Simulation summary

| Compound | Space group | Method | Remark | Mixing enthalpy with respect to P4mm SrNbNO2 and P4mm CaNbNO2 [meV atom⁻¹] |
|---|---|---|---|---|
| tetragonal SrCaNb2N2O4 | I4mm | AM05 | doubtful: the cell and its end members may not have kept one structure | 2.631 |